We ran BEEF-vdW on hexagonal ordered Hf0.5Ti0.5Ag2Al [P-6m2, #187] and found that its mean density of states in a window of roughly ±0.2 eV centred on EF is 0.543 states/eV per atom.
We ran PBEsol on orthorhombic In3SbTe2 [Immm, #71] (remark: without LO-TO splitting) and found that its highest-frequency Γ mode without LO–TO splitting is 129 cm⁻¹.
We ran r2SCAN on hexagonal Ca3As2P [P-62m, #189] (under uniaxial strain of +0.75% in the [0001] direction) and found that its V/N is 25.7 Å³ per atom.
We ran TPSS on cubic ScRuNiIn [F-43m, #216] and found that its formation energy per atom is -0.38 eV atom⁻¹.